First-principles data

Calculations on monoclinic ordered Ta<sub>0.5</sub>Nb<sub>0.5</sub>C (C2/m) (chemically ordered, R-3m) with DFT-PBEsol yield a DOS near E<sub>F</sub> (about ±0.4 eV) of 0.329 states/eV per atom and an energy per atom referenced to the Cm atomic arrangement of 0.064 meV per atom. With DFT-PBEsol, we obtain for tetragonal NaAlSiSe<sub>4</sub> (I-4) a bulk elastic modulus of 23 GPa. Calculations on hexagonal lanthanum sesquioxide (strained +3% in shear between [1-100] and [0001]) with PET-MAD-S 1.6+D3(BJ) (machine-learned potential) yield an E<sub>strain</sub> of 2.560 meV per atom and a shear stress τ of 1.719 GPa. With vdW-DF, we obtain for tetragonal ZrPt<sub>6</sub>Ag (P4/mmm) a DOS near E<sub>F</sub> (about ±0.2 eV) of 0.861 states/eV per atom. Calculations on RbBaP (F-43m) with hybrid DFT (HSE06) yield a crystal density of 3.584 g/cc, a mean nearest-neighbour distance of 3.367 Å, an a-axis lattice constant of 7.777 Å and an avg. NN distance at the Rb site (4 neighbors) of 3.367 Å. Calculations on cubic tribarium tungstate (Ba<sub>3</sub>WO<sub>6</sub>) (Fm-3m) with hybrid DFT (HSE06) (remark: doubtful) yield a m<sub>h</sub>* (harmonic average over directions) of 2.463 m₀. With hybrid DFT (HSE06), we obtain for monoclinic TaNiSi<sub>3</sub> (P2/m) a mean atomic volume of 14 Å³/atom. With DFT-PBEsol, we obtain for tetragonal Ti<sub>4</sub>TaSi<sub>5</sub> (P4/mmm) an enthalpy of formation of -0.5 eV/atom. With DFT-PBEsol, we obtain for trigonal TlNiInF<sub>6</sub> (P312) (lattice parameters set to TlNiGaF<sub>6</sub> values) a bulk elastic modulus of 53 GPa. With hybrid DFT (HSE06), we obtain for D022 TiAl3 (I4/mmm) a DOS near E<sub>F</sub> (about ±0.2 eV) of 0.316 states/eV per atom, an avg. Fermi velocity v<sub>F</sub> of 6.576 10⁵ m/s, a Hill-averaged shear modulus G<sub>H</sub> of 95.78 GPa, a Young's modulus (Voigt–Reuss–Hill average) of 224.7 GPa, a C<sub>11</sub> of 211.2 GPa and a C<sub>12</sub> of 93.47 GPa. In experiments on TiAl3 (I4/mmm), the shear modulus is 93 GPa (tI8, polycrystal, average of single-crystal constants), the Young's modulus is 220 GPa (nanoindentation), the C11 is 217.7 GPa (tetragonal, single crystal) and the C12 is 57.7 GPa (tetragonal, single crystal). With DFT (r2SCAN), we obtain for NbWCo9Cu (R3m) a mean atomic volume of 12 Å³/atom. With TASK, we obtain for Os2CoGe (F-43m) a DOS near E<sub>F</sub> (about ±0.2 eV) of 0.642 states/eV per atom, an avg. Fermi velocity v<sub>F</sub> of 4.041 10⁵ m/s, a spin polarisation near the Fermi level of 16.68 % and a largest atomic spin magnetic moment of 1.901 Bohr magnetons.